clean copper (111) versus OH-terminated amorphous SiO₂ (4.1 OH/nm²), initial uptake of bis(cyclopentadienyl)dimethylhafnium with no inhibitor, precursor partial pressure 10 Pa / transition-state theory on rev-vdW-DF2//r2SCAN+rVV10 (no better than guessing on published processes) (remark: this method missed its lab check on sticking probabilities; first steps on ideal surfaces, not a film's selectivity; one patch of a glass that a learned potential made; the limits are for a further step that takes 1 s or no time; the slab has a lower form; this approach missed its lab check on selectivity; uptake on Cu(111) may be too high) / lower limit of log10 of the uptake-rate ratio Cu(111)/SiO₂ at 150 °C -12.9 / lower limit of log10 of the uptake-rate ratio Cu(111)/SiO₂ at 250 °C -11.8 / lower limit of log10 of the uptake-rate ratio Cu(111)/SiO₂ at 350 °C -10.4 / upper bound on log10 of the uptake-rate ratio, Cu(111) to SiO₂, at 150 °C -7.3 / upper bound on log10 of the uptake-rate ratio, Cu(111) to SiO₂, at 250 °C -7.0 / upper bound on log10 of the uptake-rate ratio, Cu(111) to SiO₂, at 350 °C -6.4